Calculations on a Ga atom (bonded to 5 O; to 4 O without the defect; 2.39 Å from the defect) at interstitial H (charge -1; as a hydroxyl; nearest metals Ga at 2.4 Å, In at 2.5 Å, In at 2.8 Å, In at 3.2 Å and Zn at 3.3 Å) in melt-quenched amorphous InGaZnO4 (quench rate 3 K/ps) with LAK on r2SCAN geometries (remark: such values missed their lab check; a learned potential made the glass; it may ionize in a larger cell; metals trap two of the electrons, and in HSE06 such forms are almost never as stable as charge +1; includes a lasting rearrangement of the glass) yield a ⁷¹Ga C_Q of -11.5 MHz.